DFT results

A neutral Te vacancy defect (v(Te)) in monoclinic Bi₄LaK₅Te₁₀ in C2/m was studied in r²SCAN+rVV10, where its net moment change per monovacancy (ΔM_vac) equals 0.00 μ_B. A neutral In vacancy in HgIn2Se4 in I-4 was studied in r²SCAN+rVV10, where its net moment change per monovacancy (ΔM_vac) equals 1 μ_B. A neutral As vacancy defect (v(As)) in anorpiment (As₂S₃) was studied in r²SCAN+rVV10, where its net moment change per monovacancy (ΔM_vac) equals 1 μ_B. A neutral Al vacancy defect (v(Al)) in rhombohedral AlTa₂C in R3̄m was studied in DFT-r2SCAN, where its net moment change per monovacancy (ΔM_vac) equals 0.00 μ_B. Within DFT-r2SCAN, a neutral Co vacancy defect (v(Co)) in orthorhombic ordered MnCoNiGe₀.₂₅Si₀.₇₅ in Cmmm is found to have a net moment change per monovacancy (ΔM_vac) of -2.14 μ_B. Within DFT-r2SCAN, a neutral Bi vacancy defect (v(Bi)) in rhombohedral RuBi₁₂O₂₀ in R3 (remark: unsure) is found to have a net moment change per monovacancy (ΔM_vac) of 0.00 μ_B. A neutral N vacancy in YScN2 in Fd-3m was studied in DFT-r2SCAN, where its net moment change per monovacancy (ΔM_vac) equals 0.00 μ_B. Within DFT-r2SCAN, a neutral O vacancy defect (v(O)) in cubic CaBa₂TeO₆ in Fm3̄m is found to have a net moment change per monovacancy (ΔM_vac) of 0.00 μ_B. A neutral S vacancy defect (v(S)) in monoclinic Ca₉Ge₂S₈ in P2 was studied in DFT-r2SCAN, where its net moment change per monovacancy (ΔM_vac) equals 0.00 μ_B. A neutral N vacancy defect (v(N)) in orthorhombic Zr₆GaN₄ in Cmcm was studied in DFT-r2SCAN, where its net moment change per monovacancy (ΔM_vac) equals 0.00 μ_B. Within DFT-r2SCAN, a neutral Mg vacancy defect (v(Mg)) in orthorhombic IrNiMg in Imma is found to have a net moment change per monovacancy (ΔM_vac) of 0.00 μ_B. Within DFT-r2SCAN, a neutral Ni vacancy in V4Ni2Pt3 in Immm is found to have a net moment change per monovacancy (ΔM_vac) of 0.14 μ_B. Within r²SCAN+rVV10, a neutral S vacancy defect (v(S)) in rhombohedral YbBaS₂ in R3̄m is found to have a net moment change per monovacancy (ΔM_vac) of 1.79 μ_B. A neutral O vacancy in Y2Ge2O7 in P41212 was studied in DFT-r2SCAN, where its net moment change per monovacancy (ΔM_vac) equals 0.00 μ_B. Within HSE06+D3, a neutral Se vacancy defect (v(Se)) in rhombohedral ScGeSe₃ in R3̄ is found to have a net moment change per monovacancy (ΔM_vac) of 0.00 μ_B. A neutral O vacancy defect (v(O)) in triclinic Nb₅Ru₃O₁₆ in P1 was studied in DFT-r2SCAN, where its net moment change per monovacancy (ΔM_vac) equals 0.00 μ_B.